Simulation summary

Calculations on Th2GeTe (R-3m, no. 166) with r²SCAN yield a magnetic moment of 0.0 μB per atom.
With r²SCAN, we obtain for Sc2MgGa2 (P4/mbm) a magnetic moment of 0.0 μB per atom.
Calculations on NbNBr2 (P21/m, no. 11) with r2SCAN+D4 yield a magnetic moment of 0.0 μB per atom.
Calculations on hexagonal Pt2Si with r²SCAN yield a magnetic moment of 0.0 μB per atom.
Calculations on ZnGaGeP3 (Cm, no. 8) with HSE06 yield a magnetic moment of 0.0 μB per atom.
With r2SCAN+rVV10, we obtain for Ho3Rh2Ge3 (Cmcm, no. 63) (remark: 4f moments left out) a magnetic moment of 0.0 μB per atom.
Calculations on ReB2-type WB2 with r²SCAN yield a magnetic moment of 0.0 μB per atom.
Calculations on CdCN2 (R-3m) with rev-vdW-DF2 yield a magnetic moment of 0.0 μB per atom.
With r²SCAN, we obtain for MgCuAs (P4/nmm) a magnetic moment of 0.0 μB per atom.
Calculations on Ba3Ir4 (Immm, no. 71) with r²SCAN yield a magnetic moment of 0.1 μB per atom.
Calculations on Ca2Mg2In (I4/mmm, no. 139) with r²SCAN yield a magnetic moment of 0.0 μB per atom.
Calculations on Li4Zn3Ga (P-4m2) with r²SCAN yield a magnetic moment of 0.0 μB per atom.
Calculations on LuCd2In (P4/mmm, no. 123) with PBEsol yield a magnetic moment of 0.0 μB per atom.
Calculations on SrHfSeS2 (Pnma, no. 62) with r2SCAN+rVV10 yield a magnetic moment of 0.0 μB per atom.
With PBEsol, we obtain for YTe2 (P4/nmm, no. 129) a magnetic moment of 0.0 μB per atom.
Calculations on AgNb3S6 (P-62m, no. 189) with vdW-DF3-opt2 yield a magnetic moment of 0.0 μB per atom.
With r²SCAN, we obtain for CsF3 (I4/mcm) a magnetic moment of 0.0 μB per atom.
With r²SCAN, we obtain for SrPb(CN2)2 (R-3m, no. 166) a magnetic moment of 0.0 μB per atom.
With r2SCAN+rVV10, we obtain for Rb2Cd3InAs4 (Cm, no. 8) a magnetic moment of 0.0 μB per atom.
With r²SCAN, we obtain for Li3(N3)Br2 (C2, no. 5) a magnetic moment of 0.0 μB per atom.
Calculations on K2TiCl6 (I4/m, no. 87) with r2SCAN+rVV10 yield a magnetic moment of 0.0 μB per atom.
With r2SCAN+rVV10, we obtain for KLiMgS2 (I-4m2) a magnetic moment of 0.0 μB per atom.
Calculations on Mg2VN3 (Cc, no. 9) with r²SCAN yield a magnetic moment of 0.0 μB per atom.
Calculations on rocksalt PrP with r2SCAN+rVV10 (remark: 4f moments left out) yield a magnetic moment of 0.0 μB per atom.